## β-Si3N4(0001) with 6.0 NH2 and 6.0 NH per nm², after 4.0 exchanges per nm² of NH2 for F, one impact of a neutral 25 eV Ar atom, incident along the normal, aimed at a point 0.1 Å from the highest Si atom, on a line that passes 0.54 Å from H 0.8 Å above the top and 0.95 Å from N at the top, slab at 0 K
r2SCAN molecular dynamics results
remark: not checked against measurements; one trajectory, not a mean
outgoing angle of the reflected argon atom with respect to the surface normal: 28 degrees
angle between the incoming and outgoing velocity vectors of the reflected argon: 152 degrees

## amorphous Ga-Zn oxide (Ga:Zn = 5:1), O atom (bonded to 2 Ga and 1 Zn; 2.93 Å from the defect) at an O vacancy (charge 0; the missing O was bonded to 3 Ga; nearest metals Ga at 1.5 Å, Ga at 1.5 Å, Ga at 2.4 Å, Ga at 2.9 Å and Ga at 3.3 Å)
r²SCAN results
remark: such values missed their lab check; a learned potential made the glass
¹⁷O NMR quadrupolar coupling parameter C_Q: 4.52 MHz
η$_{Q}$: 0.65

## indium phosphide (InP), In-site Rh, μ$_{tot}$(q = 0) = 2 μB, μ$_{tot}$(q = -1) = 3 μB
DD-r2SCAN + one-dimensional multiphonon theory with HSE06 coupling results
remark: the spin is unsure; such values missed their lab check badly, and real capture can be far faster
electron-capture cross section of the 0 charge state at 300 K, direct multiphonon process: 1.3e-20 cm²

## cadmium telluride (CdTe), Te-site H
G0W0 from r2SCAN + r2SCAN+rVV10 relaxation energies results
remark: spin-orbit coupling matters here, and is left out; not converged with the cell's size; not checked against measurements
transition level (+/-) above E$_{v}$: 1.38 eV

## ruthenium (Ru) (P6$_{3}$/mmc, hexagonal), (0001) cleavage through a layer of substitutional Rh on Ru sites, 3.95 Rh atoms/nm² (1 per 4 primitive in-plane cells), charge-neutral supercell, cleavage plane between atomic layers 2.13 Å apart, Rh in the crystal prior to cleavage
r²SCAN results
net Bader charge of rhodium: -0.22 e
nearest Rh–Ru separation: 2.649 angstrom

## the reaction Ni(dmap)* → Ni* + dmap* on Al/Ni-terminated NiAl(110) precovered with 5.3 Al(CH3) per nm², 0.94 nm² cell, dmap: 1-dimethylamino-2-propoxide
RPBE//rev-vdW-DF2 results
remark: an adsorbed state may be short-lived; the saddle has no imaginary mode on a rigid slab; a lower path may have been missed; DFT didn't follow the whole path
reverse reaction barrier with respect to separately adsorbed products: 1.43 eV

## gas-phase oxygen atom transfer reaction PtCl₂(CO)₂ + N₂O → PtOCl₂(CO)₂ + N₂
r2SCAN-D4 on a saddle from the learned potential OrbMol-v2 results
remark: not checked against measurements; DFT didn't confirm this saddle; strong spin-orbit coupling is left out; a far lower saddle may exist
relative electronic energy ΔE of the singlet TS (separated reactants as zero): 260.6 kJ mol⁻¹

## HZO (HfZrO$_{4}$) (Pc, monoclinic), Zr-site Al adjacent to a H interstitial defect, polar orthorhombic phase, Hf and Zr in alternate (001) planes, charge +1, spin 1/2, about C1 symmetry, nucleus: Zr with 7 O at 2.04 to 2.25 Å, 2.04 Å from the atom with the most spin
r2SCAN on HSE06 geometries results
remark: a lower, rearranged state exists
quadrupolar coupling constant of ⁹¹Zr: 32.5 MHz
Voronoi spin population of the atom: -0.017 electrons

## monoclinic hafnium oxide, Hf-site Nb adjacent to Hf-site Si, charge -2, spin 1/2, about C1 symmetry, nucleus: Nb with 7 O at 2.09 to 2.30 Å, part of the defect and with the most spin
r2SCAN on HSE06 geometries results
remark: may be spin-contaminated
Voronoi spin population of the atom: 1.454 electrons

## one F atom on free-standing monolayer h-BN with a 21.8° tilt boundary of pentagons and heptagons, with N-N bonds, the relaxed defect's two sides differ, and one is called the upper
HSE06-D3(BJ) on r2SCAN+rVV10 geometries results
remark: barely checked against measurements
adsorption energy at the most favorable site (isolated-atom reference, positive if exothermic): 2.91 eV
adsorption energy vs ½ F$_{2}$ at the lowest-energy site: -2.16 eV
energy of the most stable site referenced to the pristine-sheet adatom: -1.83 eV

## N-covered Mo(211) at a coverage of 4.1 N atoms/nm², starting from the clean surface, lateral cell area of 0.97 nm²
r2SCAN+rVV10 results
remark: a rebuilt layer, which a real surface needn't reach; r2SCAN+rVV10's magnetism here may be an artefact
mean net atomic charge (Bader) of added N with 4 Mo neighbours: -1.39 e
average N–Mo bond length of added N bonded to 4 Mo: 2.066 angstrom

## Ge(110) surface with its remaining dangling bonds terminated by H, reaction AsH2* + H* → AsH* + H2(g) (elimination from an adsorbed fragment; the group's H leaves with the other site's H) at two bonded surface atoms (Ge-AsH2 and Ge-H), 1.36 nm² slab cell
r2SCAN+rVV10 results
remark: not checked against measurements
activation barrier: 1.73 eV
energetic span of the reaction path, desorption included (largest rise from any state to a later one): 1.73 eV

## hydroxyl-terminated monoclinic-phase ZrO$_{2}$(001) carrying 7.5 bridging OH groups per nm², after 1.9 OH groups per nm² were each replaced by one Br, reaction OH(surface) + HBr(g) → Br(surface) + H2O(g), lateral cell area of 1.07 nm²
HSE06//r2SCAN+rVV10 results
remark: not checked against measurements
cumulative average reaction energy up to this coverage, starting from zero: -0.03 eV
average reaction energy from 0.9 per nm² to this coverage: -0.10 eV

## the aqueous oxidation of the Si-H bond of Si(SiH3)2F-H (a cluster model of silicon) by H2O2 with F⁻, 3 further explicit waters, etchant at 1 mol/L, its parts already together, multistep oxidation
ωB97M-V/C-PCM//B3LYP-D4 results
remark: this method missed its lab check; no saddle was found, so a constrained structure stands in for it
Gibbs free energy of the first transition state (Si-O bond formation and H transfer) relative to the separated reactants at 25 °C: 29.7 kJ mol⁻¹

## rutile tin dioxide, Sn-site Ru, charge 0, spin 1, about D2h symmetry, nucleus: Ru with 6 O at 1.98 to 2.01 Å, part of the defect and with the most spin
HSE results
remark: transition-metal guests' couplings missed their lab check; the orbital term is left out, and may be large
¹⁰¹Ru HFC tensor eigenvalue with the smallest absolute value: 41.6 MHz
intermediate-magnitude principal value of the ¹⁰¹Ru hyperfine tensor: 99.0 MHz
¹⁰¹Ru A-tensor eigenvalue with the largest absolute value: 99.4 MHz
core-polarization contribution to the ¹⁰¹Ru Fermi-contact hyperfine term: 21.9 MHz

## α-Al2O3 (R-3c), Te on O's site, net spin 0 μB at charge +4 and 1 μB at charge +3
DD-r2SCAN results
remark: it has rearranged away from the named sites; one charge is never the lowest (negative U); an unsure charge correction; such values missed their lab check
E(q = +4, R$_{eq}$ of q = +3) − E(q = +4, R$_{eq}$ of q = +4): 1.66 eV
mean number of phonons emitted (Huang–Rhys factor) on relaxing in charge state +4 from the charge +3 geometry: 40
ħω_eff, charge state q = +4, along the +4/+3 configuration coordinate: 35 meV
E(q = +3, R$_{eq}$ of q = +4) − E(q = +3, R$_{eq}$ of q = +3): 1.70 eV
mean number of phonons emitted (Huang–Rhys factor) on relaxing in charge state +3 from the charge +4 geometry: 41
ħω_eff, charge state q = +3, along the +4/+3 configuration coordinate: 35 meV

## h-boron nitride (P6$_{3}$/mmc, hexagonal), B-site Al adjacent to antisite N on the B sublattice, at the measured lattice, charge +1, spin 1/2, about C1 symmetry, nucleus: N with 1 N at 1.40 Å and 2 B at 1.47 to 1.52 Å, 1.4 Å from the atom with the most spin
HSE results
p contribution to the site's PAW-sphere spin magnetisation: 0.049 electrons

## beta-Ga2O3 (C2/m), Ce on Ga's site, octahedral Ga site, charge +1, no free-carrier scattering, 1e20 defects/cm³, averaged over directions
HSE06 (partly with r2SCAN force constants) + T-matrix and Boltzmann transport results
remark: the same calculation in r2SCAN missed its lab check on dopants that give free carriers; the defect's scattering is probably a little low
lattice thermal conductivity κ$_{L}$ at 200 K: 17.4 W m⁻¹ K⁻¹
lattice thermal conductivity κ$_{L}$ at 400 K: 9.17 W m⁻¹ K⁻¹
lattice thermal conductivity κ$_{L}$ at 600 K: 6.41 W m⁻¹ K⁻¹

## magnesium oxide (MgO), Mg-site B adjacent to Mg-site B, charge +2, Ci symmetry, atom: one of the defect's two B, with 3 O and 3 Mg as neighbours
r²SCAN results
Einstein frequency along the stiffest axis (all other atoms fixed): 1058 1/cm
single-atom vibrational frequency along the axis of intermediate stiffness with all other atoms frozen: 979 1/cm
Einstein wavenumber along the softest principal axis (all other atoms fixed): 659 1/cm

## polar orthorhombic (Pca21) HfO2 with Se on 3.12% of the anion sites, stress-free, Hf32O62Se2 cell, uniform polarization reversal with oxygen crossing the cation planes, through Pbcm
r2SCAN+rVV10 results
remark: this method missed its lab check; real films switch at far lower fields
theoretical intrinsic coercivity from the steepest slope of the polarization-reversal path, forward: 13.0 MV/cm
intrinsic E$_{c}$ from the steepest slope of the path (backward): 12.9 MV/cm

## amorphous In-Zn-O with In:Zn = 5:1, O atom (of a hydroxyl; neighbours In at 2.10 Å (which has 4 O), In at 2.29 Å (6 O), In at 2.38 Å (6 O); H at 1.002 Å; 1.0 Å from the defect) at interstitial H (charge +1; as a hydroxyl; nearest metals In at 2.5 Å, In at 2.7 Å, In at 2.8 Å, In at 2.8 Å and In at 2.9 Å), broadened by 1 eV, energy scale aligned to the experimental peak of ZnO
r2SCAN with half a core hole results
remark: such values missed their lab check; a learned potential made the glass
O K-edge absorption onset at a cross section of 0.25 Mb: 533.05 eV
center of gravity of the O K-edge absorption from 528 to 548 eV: 539.76 eV
oxygen K-edge absorption peak energy (1st of 2 peaks): 534.7 eV
O K-edge photoabsorption peak location (no. 2 of 2): 539.6 eV

## aluminum nitride (AlN), Al-site Ge adjacent to Al-site Zr, charge 0, atom: Ge with 3 N at 1.96 to 1.98 Å, part of the defect
r2SCAN ΔSCF results
remark: such values missed their lab check
ΔE$_{B}$(Ge 2p) relative to Ge_Al (q = +1): -1.80 eV
initial-state contribution to the Ge 2p core-level shift relative to substitutional Ge on the Al site in charge state +1: -1.52 eV
final-state relaxation contribution to the Ge 2p BE shift (reference: Ge on the Al sublattice at charge +1): -0.28 eV

## Hf$_{0.5}$Zr$_{0.5}$O$_{2}$/SiO$_{2}$ bilayer on (001) silicon, interstitial H (charge +1; 1.0 Å into the amorphous Hf0.5Zr0.5O2 from the SiO2/Hf0.5Zr0.5O2 interface nearest the channel's lower face; nearest its centre are H at 0.0 Å, O at 1.0 Å and Si at 2.2 Å) in a stack
PBEsol on HSE06 geometries results
remark: atoms' shifts narrowly missed their lab check; one small model of the interface
change in initial-state Zr 3d binding energy caused by the defect at one atom 2.8 Å from its centre: 0.44 eV
change in initial-state Si 2p binding energy caused by the defect at one atom 2.8 Å from its centre: 0.31 eV
change in initial-state O 1s binding energy caused by the defect at one atom 2.9 Å from its centre: 0.16 eV
change in initial-state O 1s binding energy caused by the defect at one atom 3.0 Å from its centre: 0.26 eV
change in initial-state O 1s binding energy caused by the defect at one atom 3.1 Å from its centre: 0.39 eV
change in initial-state O 1s binding energy caused by the defect at one atom 3.2 Å from its centre: 0.16 eV

## heavily carbon-doped BP (F-43m, 1.3×10²¹ dopant atoms/cm³ on 3.12% of the phosphorus sites), non-SOC calculation, ordered array of neutral impurities, host at its undoped r2SCAN lattice constants
LAK on r2SCAN geometries results
remark: not checked against measurements
folding-corrected band slope dE/dk at the Fermi surface relative to the undoped band's: 0.99
Bloch character of the unfolded band at the Fermi energy: 98 %
relative C weight in the band's Fermi-surface states: 2.4 %
projected weight of the undoped band on the atom to be replaced, at the Fermi surface: 1.8 %